DFT results

crystal; symmetry; system; theory; result
ordered AgAlSe1.5S0.5; C2; missing S atom; DD-RSH-CAM; "charge-state transition level (2+/0) referenced to the VBM 1.25 eV; charge-state transition level (2+/0) under the CBM 1.87 eV; charge-state transition level (0/−) referenced to the VBM 2.64 eV; charge-state transition level (0/−) under the CBM 0.49 eV"
Al2 As3 Ga1; Cc; missing As atom, site 4a at 0.37 0.42 0.12; HSE; "charge-state transition level (3+/+) referenced to the VBM 0.26 eV; charge-state transition level (3+/+) under the CBM 1.81 eV; charge-state transition level (+/0) referenced to the VBM 1.02 eV; charge-state transition level (+/0) under the CBM 1.06 eV; charge-state transition level (0/−) referenced to the VBM 1.02 eV; charge-state transition level (0/−) under the CBM 1.06 eV"